Calculated properties

We ran HISS on a near-interface O vacancy in SiO2/Si3N4 (1.4 Å from interface 2 in a-SiO2, coordinated by 2 Si) (remark: one site in one model; a metastable level in HSE06; the defect moves or rebonds away from this site; the same calculation in HSE06 missed its lab check) and found that its Fermi level above the amorphous Si3N4 VBM at which charge states +1 and 0 have equal formation energy is 0.56 eV.